First-principles data

We ran r2SCAN+rVV10 on hexafluoroacetylacetone (enol) adsorbed on bare Rh(111) (coverage 1.01 per nm², intact) and found that its shortest bond from adsorbate O to surface Rh is 2.05 Å, its shortest bond from adsorbate C to surface Rh is 2.08 Å, its largest change in C-O bond length on adsorption is 0.135 Å, its largest change in C-C bond length on adsorption is 0.074 Å and its largest change in C-F bond length on adsorption is 0.018 Å.